## gaseous Ir(allyl)2⁻, singlet, anion of: bis(allyl)iridium
ωB97X-D3(BJ) results
Ir partial atomic charge (Hirshfeld): -0.05 e
Hirshfeld charge on each allyl ligand: -0.48 e

## monoclinic HfO2 (P21/c), interstitial Cu, in the lowest form on its migration path
PBEsol results
remark: not checked against measurements
algebraically smallest eigenvalue of Pij, the elastic dipole tensor, in the +1 charge state with EF at the valence-band edge (positive if the crystal expands): 3.2 eV
second-largest principal value of the elastic dipole tensor Pij at q = +1 with the Fermi level at the valence band edge (positive sign for expansion): 6.0 eV
largest eigenvalue of the defect force-dipole tensor at charge +1, with the Fermi level at the valence band edge (positive when the defect expands the lattice): 12.7 eV

## the aqueous cleavage of the Si-Si bond of Si(OH)3-SiH3 (a cluster model of silicon) by water, 4 further explicit waters, in pure water, associative path
r2SCAN-D4/SMD//B3LYP-D4 results
remark: this method missed its lab check; in ωB97M-V/SMD it lies below a neighboring minimum, so is no barrier from that side
Gibbs free energy change at 25 °C from the separated reactants to transition state 1 (Si-O bond-forming step): 51.2 kJ mol⁻¹

## γ-InSe (R3m), interstitial C
r2SCAN+rVV10 results
QTAIM charge of the C atom with the defect in the +1 charge state: -0.92 e
QTAIM charge of the C atom with the defect in the 0 charge state: -1.12 e

## HBr/β-Si₃N₄(0001) with 6.0 F nm⁻² and 6.0 NH nm⁻², coverage 0.67 per nm², intact
r2SCAN+rVV10 results
minimum nonbonded Br(ads)···F(surf) distance: 2.97 Å
largest change in bromine-hydrogen bond length on adsorption: 0.003 Å

## 3C-SiC (F-43m) with Ga on 3.12% of the Si sites (1.5×10²¹ cm⁻³), periodic array of neutral dopants, at the undoped r2SCAN lattice, no spin-orbit coupling
r2SCAN results
remark: not checked against measurements
depth of the Fermi level below the VBM (pristine host, same hole density, compensating jellium): 0.158 eV

## the gas-phase reaction TeCl(NHtBu) → TeCl + NHtBu
a collision-limit estimate on CCSD(T)//PBE0-D3(BJ) results
remark: not checked against measurements; spin-orbit coupling is treated only roughly
log₁₀ of the upper-bound high-pressure-limit rate coefficient in s⁻¹ at 200 °C: -6.1
log₁₀ of the upper-bound high-pressure-limit rate coefficient in s⁻¹ at 300 °C: -1.8
log₁₀ of the upper-bound high-pressure-limit rate coefficient in s⁻¹ at 400 °C: 1.2

## N–Zn pair (neutral atoms, isolated), lowest electronic state found
scalar-relativistic r2SCAN results
energy of the highest occupied orbital at an internuclear distance of 1.5 Å: -5.43 eV
energy of the highest occupied orbital at an internuclear distance of 1.6 Å: -5.22 eV
energy of the highest occupied orbital at an internuclear distance of 1.8 Å: -5.35 eV
energy of the highest occupied orbital at an internuclear distance of 2 Å: -5.55 eV

## MoO(OH)Cl₂(ads) → MoOCl₂(ads) + OH(ads) on Mo(110)
harmonic transition-state theory on optB88-vdW//rev-vdW-DF2 results
remark: the same calculation in rev-vdW-DF2 missed its lab check on barriers; the saddle has no imaginary mode on a rigid slab; further bonds break past the saddle
log10 of the forward rate constant in s⁻¹ at 200 °C: 8.3
log10 of the forward rate constant in s⁻¹ at 300 °C: 9.1
log10 of the forward rate constant in s⁻¹ at 400 °C: 9.7
log10(k_rev/s⁻¹) at 300 °C, per site at unit coverages: 6.3

## 4H-SiC, V(C)-Cl(C), on the hexagonal site of C and the hexagonal site of C, net spin 1 μB at charge 0 and 0 μB at charge -1
r2SCAN results
remark: such values missed their lab check
E_rel (q = 0, from the q = -1 geometry): 0.52 eV
mean number of phonons emitted (Huang–Rhys factor) on relaxing in charge state 0 from the charge -1 geometry: 8.4
accepting-mode phonon energy ħΩ for charge state 0, along the 0/-1 configuration coordinate: 56 meV
E_rel (q = -1, from the q = 0 geometry): 0.37 eV
mean number of phonons emitted (Huang–Rhys factor) on relaxing in charge state -1 from the charge 0 geometry: 5.8
accepting-mode phonon energy ħΩ for charge state -1, along the 0/-1 configuration coordinate: 56 meV

## the reaction IrH(PF3)2* → Ir(PF3)2* + H* on Al/Ir-terminated IrAl(110)
rev-vdW-DF2 results
remark: this method missed its lab check
activation barrier relative to the adsorbed reactant: 0.05 eV

## gas-phase EI fragmentation pathway AsH₂I + e⁻ → AsH₂ + I⁺ + 2e⁻
PBE0-D3(BJ)//ωB97X-D3(BJ) results
remark: not checked against measurements
thermochemical threshold at 0 K: 12.47 eV

## the gas-phase dissociation TiCl3(O2CH) → TiCl2(O2CH) + Cl
r2SCAN-D4//ωB97X-D3(BJ) results
remark: not checked against measurements
bond dissociation energy (BDE) at 0 K: 3.63 eV

## an isolated pair of neutral Rh and Ir atoms, lowest electronic state found, the interaction energy over the bare nuclei's repulsion
scalar-relativistic r2SCAN results
remark: not checked against measurements; lacks spin-orbit coupling, which matters here
screening function φ(1.8 Å): 9.87e-06
screening function φ(2 Å): -0.000113
screening function φ(2.2 Å): -0.000156

## In-Ga-Zn oxide (amorphous, 1:3:6 metal atomic ratio), O atom (bonded to 1 In, 1 Ga and 1 Zn; 3.34 Å from the defect) at an O vacancy (charge +2; the missing O was bonded to 1 Ga and 3 Zn; nearest metals Zn at 1.9 Å, Zn at 2.4 Å, Ga at 2.8 Å, Zn at 3.0 Å and Zn at 3.1 Å)
HSE06 on r2SCAN geometries results
remark: such values missed their lab check; a learned potential made the glass
¹⁷O NMR quadrupolar coupling parameter C_Q: 5.31 MHz

## OH/H-terminated Si(100)-(2×1) (one of each per dimer, all OH on the same side of the dimer row), C atom (bonded to 3 H and In; one of 3 alike) of intact adsorbed InMe3, coverage 0.85 per nm²
PBEsol ΔSCF on r2SCAN+rVV10 geometries results
remark: not checked against measurements
shift in carbon 1s binding energy from that of carbon bonded to 3 H and In in trimethylindium vapour: -1.88 eV